Sc3Ni8Sn (space group R3m, No. 160) / r²SCAN / Sn 5p PDOS per atom integrated over occupied states: 3.1 / Sn 5p-band center vs. EF (occupied states): -4.17 eV
AgCd3Cl8 (space group C2/m) / r²SCAN+rVV10 / Ag 4d PDOS per atom integrated over occupied states: 9.5 / occupied Ag 4d band center relative to the valence band maximum: -3.17 eV / Cd 4d PDOS per atom integrated over occupied states: 10 / occupied Cd 4d band center relative to the valence band maximum: -7.16 eV / Cl 3p PDOS per atom integrated over occupied states: 5.6 / occupied Cl 3p band center relative to the valence band maximum: -2.23 eV